Calculated properties

- Ca2GeI6 in P-31m: r²SCAN+rVV10 calcium electric field gradient (V$_{zz}$) 0.25 ×10²¹ V/m², (V$_{xx}$ − V$_{yy}$)/V$_{zz}$ at the Ca site 0.00, Ca NQCC (absolute value) 0.251 MHz, maximum calcium nuclear quadrupole resonance (NQR) frequency 0.054 MHz, germanium electric field gradient (V$_{zz}$) -0.33 ×10²¹ V/m², (V$_{xx}$ − V$_{yy}$)/V$_{zz}$ at the Ge site 0.00
- Rb3KSb2O5 in Cm: r²SCAN shifted to the HSE06 gap photon energy at which the direct absorption coefficient reaches 1 μm⁻¹ 4.09 eV, calculated absorption onset energy minus bandgap 0.02 eV, photon energy at which the direct absorption coefficient reaches 10 μm⁻¹ 4.24 eV, α$_{direct}$ at λ = 589 nm 0.00 per μm, theoretical maximum power conversion efficiency of a 0.5 μm thick solar cell from direct absorption 0.0 %
- GaMg$_{2}$Pt in No. 194: DFT-r2SCAN Pt 5d projected DOS at the Fermi level (states/eV per Pt atom) 0.14, Ga 4s projected DOS at the Fermi level (states/eV per Ga atom) 0.049, Ga 4p projected DOS at the Fermi level (states/eV per Ga atom) 0.53
- Au$_{2}$RhSr$_{6}$ in No. 14: DFT-r2SCAN bare plasma frequency ω$_{pl}$ 1.82 eV, root-mean-square Fermi velocity 2.93 ×10⁵ m/s, electrical resistivity times electron MFP 48.1 ×10⁻¹⁶ Ω m², min. plasma freq. 1.45 eV, largest principal plasma frequency 1.99 eV, ρλ along the most favorable axis 40.2 ×10⁻¹⁶ Ω m²